Simulation summary

Calculations on Sc6 Se4 Te1 (C2/m) with r²SCAN yield a density of 4.882 g/cm³, an avg. NN distance rNN of 2.712 angstrom, an a of 6.546 angstrom, a lattice constant b of 11.95 angstrom, a length of lattice vector c of 6.569 angstrom and a cell angle beta (conventional cell) of 109.2 °.
Calculations on C5H4N2O3Se2 (P-1) with HSE06+D3 yield a density of 2.558 g/cm³, an avg. NN distance rNN of 1.248 angstrom, an a of 5.976 angstrom, a lattice constant b of 7.545 angstrom, a length of lattice vector c of 9.450 angstrom and a mean Se-site bond distance (CN = 2) of 1.891 angstrom.
Calculations on Na1 O6 Sc1 Sn2 (P4/mmm) with r²SCAN yield a density of 5.295 g/cm³, an avg. NN distance rNN of 2.145 angstrom, an a of 3.959 angstrom, a length of lattice vector c of 8.031 angstrom and a mean Sc-site bond distance (CN = 12) of 2.653 angstrom.
With HSE06+D3, we obtain for C20H28O4 (P-1) a density of 1.281 g/cm³, an avg. NN distance rNN of 1.157 angstrom, an a of 5.740 angstrom, a lattice constant b of 6.329 angstrom, a length of lattice vector c of 12.55 angstrom and a mean O-site bond distance (CN = 2) of 1.387 angstrom.
With PBEsol, we obtain for ordered YSc0.5Ga0.5N2 (C2/m) a density of 5.846 g/cm³, an avg. NN distance rNN of 2.250 angstrom, an a of 10.68 angstrom, a lattice constant b of 3.255 angstrom, a length of lattice vector c of 5.762 angstrom and a cell angle beta (conventional cell) of 98.48 °.
Calculations on SrYFe2O5 (P4/mmm) with r²SCAN yield a density of 5.551 g/cm³, an avg. NN distance rNN of 2.097 angstrom, an a of 3.879 angstrom, a length of lattice vector c of 7.321 angstrom and a mean Sr-site bond distance (CN = 12) of 2.887 angstrom.
With r²SCAN, we obtain for P1 W1 (Fm-3m) a density of 11.82 g/cm³, an avg. NN distance rNN of 2.471 angstrom, an a of 4.942 angstrom and a smallest separation between any tungsten atom and another atom of 2.471 angstrom. As measured, P1 W1 (Pnma) has a density of 12.365 g/cm³ (X-ray).
Calculations on As4 B1 In4 N1 (R3m) with r²SCAN yield a density of 5.720 g/cm³, an avg. NN distance rNN of 2.339 angstrom, an a of 3.981 angstrom, a length of lattice vector c of 49.74 angstrom and an average distance from the As site to its first coordination shell of 2.490 angstrom.
With HSE06, we obtain for Ag3 Au1 O8 Zn2 (P-1) a density of 7.847 g/cm³, an avg. NN distance rNN of 1.997 angstrom, an a of 5.623 angstrom, a lattice constant b of 5.686 angstrom, a length of lattice vector c of 6.440 angstrom and a mean Zn-site bond distance (CN = 8) of 2.419 angstrom.
With r²SCAN, we obtain for Br1 Cl5 Cs2 Pb1 (I4mm) a density of 4.020 g/cm³, an avg. NN distance rNN of 2.834 angstrom, an a of 7.583 angstrom, a length of lattice vector c of 10.49 angstrom and a mean Pb-site bond distance (CN = 6) of 2.577 angstrom.
Calculations on Al1 Pu1 Rh1 (P-62m) with PBEsol (remark: not the ground state) yield a density of 11.30 g/cm³, an avg. NN distance rNN of 2.708 angstrom, an a of 6.811 angstrom, a length of lattice vector c of 4.105 angstrom and a mean Al-site bond distance (CN = 12) of 2.937 angstrom.
With r²SCAN, we obtain for W4 Zr5 (I4/mmm) a density of 11.27 g/cm³, an avg. NN distance rNN of 2.792 angstrom, an a of 10.31 angstrom, a length of lattice vector c of 3.303 angstrom and an average distance from the Zr site to its first coordination shell of 3.147 angstrom.
With r²SCAN, we obtain for Zr2Si (Pnma) a density of 5.874 g/cm³, an avg. NN distance rNN of 2.754 angstrom, an a of 7.108 angstrom, a lattice constant b of 3.886 angstrom, a length of lattice vector c of 8.619 angstrom and a smallest separation between any zirconium atom and another atom of 2.718 angstrom. As measured, Zr2Si (I4/mcm) has a density of 5.99 g/cm³.
With r²SCAN, we obtain for Lu4 N4 Pd1 Pt1 (Cmmm) a density of 12.46 g/cm³, an avg. NN distance rNN of 2.163 angstrom, an a of 4.718 angstrom, a lattice constant b of 12.66 angstrom, a length of lattice vector c of 4.718 angstrom and a mean Lu-site bond distance (CN = 5) of 2.341 angstrom.
With r²SCAN, we obtain for InTaNi2 (P4/mmm) a density of 11.45 g/cm³, an avg. NN distance rNN of 2.636 angstrom, an a of 3.134 angstrom, a length of lattice vector c of 6.100 angstrom and a mean In-site bond distance (CN = 8) of 2.814 angstrom.
With r²SCAN, we obtain for YbAu2 (Fd-3m) a density of 15.39 g/cm³, an avg. NN distance rNN of 2.946 angstrom, an a of 7.880 angstrom and a mean Au-site bond distance (CN = 6) of 2.786 angstrom.
With HSE06, we obtain for ordered PbMg3Se2Te1.5S0.5 (Fmm2) a density of 4.280 g/cm³, an avg. NN distance rNN of 2.647 angstrom, an a of 8.754 angstrom, a lattice constant b of 8.878 angstrom, a length of lattice vector c of 25.78 angstrom and a mean Mg-site bond distance (CN = 4) of 2.667 angstrom.
With r²SCAN, we obtain for Mg1 Mn1 Ni6 (P-6m2) a density of 7.769 g/cm³, an avg. NN distance rNN of 2.489 angstrom, an a of 5.092 angstrom, a length of lattice vector c of 4.105 angstrom and a mean Mg-site bond distance (CN = 12) of 2.552 angstrom.
With r²SCAN, we obtain for Mo2 V3 Zr2 (R-3m) a density of 7.688 g/cm³, an avg. NN distance rNN of 2.619 angstrom, an a of 4.562 angstrom, a length of lattice vector c of 18.95 angstrom and a mean Zr-site bond distance (CN = 14) of 2.963 angstrom.
Calculations on Ba1 Mo2 O8 Pb1 (I-4) with HSE06 yield a density of 5.755 g/cm³, an avg. NN distance rNN of 1.919 angstrom, an a of 5.550 angstrom, a length of lattice vector c of 12.45 angstrom and a mean Ba-site bond distance (CN = 8) of 2.741 angstrom.
Calculations on Hf3 O9 Pb2 Sn1 (P4/mmm) with r²SCAN yield a density of 9.636 g/cm³, an avg. NN distance rNN of 2.226 angstrom, an a of 4.114 angstrom, a length of lattice vector c of 12.34 angstrom and a mean Hf-site bond distance (CN = 6) of 2.057 angstrom.
With r²SCAN, we obtain for ordered GaTe0.5S0.5 (P4/mmm) a density of 5.705 g/cm³, an avg. NN distance rNN of 2.777 angstrom, an a of 3.959 angstrom, a length of lattice vector c of 5.553 angstrom and a mean Ga-site bond distance (CN = 6) of 2.792 angstrom.
Calculations on Nb1 Rh6 Ti1 Tl4 (Cmmm) with r²SCAN yield a density of 12.71 g/cm³, an avg. NN distance rNN of 2.749 angstrom, an a of 6.303 angstrom, a lattice constant b of 20.81 angstrom, a length of lattice vector c of 3.139 angstrom and a mean Tl-site bond distance (CN = 14) of 3.064 angstrom.
Calculations on Ar (Fm-3m) (at 2 GPa) with HSE06+D3 yield a density of 2.148 g/cm³, an avg. NN distance rNN of 3.522 angstrom and a smallest separation between any argon atom and another atom of 3.522 angstrom. In experiments on Ar (fcc, Fm-3m) at ambient pressure, the density is 1.771 g/cm³ (0 K).
With r²SCAN, we obtain for ScTi2VO6 (R3) (R3 order with 88% unlike pairs) a density of 4.428 g/cm³, an avg. NN distance rNN of 1.998 angstrom, an a of 5.168 angstrom and a length of lattice vector c of 27.98 angstrom.
Calculations on As1 C2 O1 Zr4 (R-3m) with r²SCAN yield a density of 6.861 g/cm³, an avg. NN distance rNN of 2.381 angstrom, an a of 3.391 angstrom, a length of lattice vector c of 34.99 angstrom and a mean As-site bond distance (CN = 6) of 2.734 angstrom.
With r²SCAN, we obtain for Ag4 La1 Li3 (R-3m) a density of 6.275 g/cm³, an avg. NN distance rNN of 2.715 angstrom, an a of 4.540 angstrom, a length of lattice vector c of 26.30 angstrom and a mean Li-site bond distance (CN = 8) of 2.778 angstrom.
Calculations on Mo1 Ni1 O3 (R-3) with r²SCAN yield a density of 6.619 g/cm³, an avg. NN distance rNN of 1.962 angstrom, an a of 4.865 angstrom, a length of lattice vector c of 14.88 angstrom and a mean Mo-site bond distance (CN = 6) of 2.036 angstrom.
Calculations on Ge6 Te8 Ti1 (R-3) with r2SCAN+rVV10 yield a density of 5.423 g/cm³, an avg. NN distance rNN of 2.718 angstrom, an a of 9.628 angstrom, a length of lattice vector c of 17.21 angstrom and a mean Ti-site bond distance (CN = 6) of 2.828 angstrom.
With HSE06+D3, we obtain for SbS2 (C2/m) a density of 4.246 g/cm³, an avg. NN distance rNN of 2.313 angstrom, an a of 15.18 angstrom, a lattice constant b of 3.893 angstrom, a length of lattice vector c of 11.81 angstrom and a cell angle beta (conventional cell) of 123.6 °.
With HSE06, we obtain for Ca4 Cl1 P1 S2 (I4/mmm) a density of 2.517 g/cm³, an avg. NN distance rNN of 2.825 angstrom, an a of 5.729 angstrom, a length of lattice vector c of 11.69 angstrom and a mean P-site bond distance (CN = 6) of 2.828 angstrom.
With HSE06+D3, we obtain for C24H15F6O8BiS8 (P-1) a density of 2.339 g/cm³, an avg. NN distance rNN of 1.354 angstrom, an a of 7.435 angstrom, a lattice constant b of 10.40 angstrom, a length of lattice vector c of 10.46 angstrom and a mean Bi-site bond distance (CN = 6) of 2.269 angstrom.